First-principles data

1. baddeleyite (zirconia), C_O-Cl_O associate, charge 0, spin 1/2, on the O site with 4 Zr at a mean 2.21 Å and the O site with 3 Zr at a mean 2.09 Å, about C1 symmetry, nucleus: Zr with 6 O at 2.03 to 2.22 Å and 1 Cl at 2.44 Å, 4.71 Å from the atom with the most spin: HSE06 (remark: this charge is never the stable one; the isotropic part is numerically unsure by about 3 MHz; the isotropic part lacks core polarization) ⁹¹Zr hyperfine interaction tensor eigenvalue closest to zero -11.0 MHz, ⁹¹Zr principal hyperfine coupling constant of intermediate magnitude -11.4 MHz, zirconium-91 principal hyperfine coupling (largest in magnitude) -18.4 MHz